Calculated properties

| Compound | Space group | Theory | Result |
|---|---|---|---|
| GaMo3N5 | P21/m | r2SCAN meta-GGA | maximum local magnetic moment 0.66 μ_B; saturation magnetization 0.00 T; abs((N_↑ − N_↓)/(N_↑ + N_↓)) at E_F 0.00 %; energy gain of the FM state over the most stable alternative spin configuration -116 meV per magnetic atom |
| HgBe4Se5 | Cc, #9 | r2SCAN+rVV10 | calculated density 5.52 g/cc; energy relative to competing phases 48 meV/atom; crystal binding energy relative to isolated atoms 3.74 eV/atom |